First-principles data

Formula	Case	Theory	Remark	Result
Mn_6 cluster on α-cristobalite SiO₂(101) with 4.9 single silanols per nm²	most favorable adsorption geometry found, cluster unreacted with the surface	rev-vdW-DF2	the same calculation in r2SCAN+rVV10 missed its lab check; may include a change of the surface itself; a much lower form may have been missed; rests on an intact structure that is metastable against reacting with the surface; a cluster changed between flat and heaped in this method; the flat form may be barely stable, or a saddle; its magnetic state differs between methods; the flat form isn't level	binding energy per atom against isolated adatoms (positive if bound) 1.28 eV; energy to detach one atom as an isolated adatom 2.13 eV; binding energy per atom against free atoms (positive if bound) 1.66 eV; energy to split into adsorbed clusters of 4 and 2 atoms 3.49 eV; energy to split into adsorbed clusters of 3 and 3 atoms 4.44 eV
adsorbed cobalt cluster of 4 atoms on the clean Ti-terminated TiN(111) surface	most favorable adsorption geometry found, cluster unreacted with the surface	RPBE	the same calculation in r2SCAN+rVV10 missed its lab check; the slab's magnetism may be an artefact	binding energy per atom against isolated adatoms (positive if bound) 0.14 eV; energy to detach one atom as an isolated adatom 0.25 eV; energy per atom relative to the bulk metal 0.25 eV; binding energy per atom against free atoms (positive if bound) 4.10 eV; energy to split into adsorbed clusters of 2 and 2 atoms 0.39 eV
a 2-atom Co cluster on Si(111), with one CH3 on each top Si atom	lowest form found, unreacted with the surface	rev-vdW-DF2	the same calculation in r2SCAN+rVV10 missed its lab check; an atom lies within the surface; may include a change of the surface itself; a much lower form may have been missed; the flat form isn't level	binding energy per atom against isolated adatoms (positive if bound) 0.24 eV; energy to detach one atom as an isolated adatom 0.49 eV
adsorbed aluminum cluster of 2 atoms on clean α-Al₂O₃(0001)	most favorable adsorption geometry found, cluster unreacted with the surface	PBEsol	the same calculation in r2SCAN+rVV10 missed its lab check	binding energy per atom against isolated adatoms (positive if bound) 0.06 eV; energy to detach one atom as an isolated adatom 0.12 eV; energy per atom relative to the bulk metal 1.01 eV; binding energy per atom against free atoms (positive if bound) 2.80 eV